Calculated properties

formula, space group, case, theory, remark, result
Ga2V3TaC2, P3m1, "iron replacing vanadium (Fe_V) (site 1 of 3), 8.33% Fe doping", TM, doubtful, total magnetization of the cell 1.729 Bohr magnetons
InBaGe(11-20), P3m1, 9.1 Å thin film, PBEsol, -, E_vac − E_F 3.61 eV